Formula  Space group  System  Functional  Result
WTiN2  #156  point defect O_{N} (next to 1 Ti and 3 W), 25% O  SCAN  density of states within about 0.4 eV of the Fermi level 0.472 states/eV per atom
SrRbCl2Br (100) surface  #127  7.6 Å film  DFT (PBEsol)  surface energy 0.22 J/m²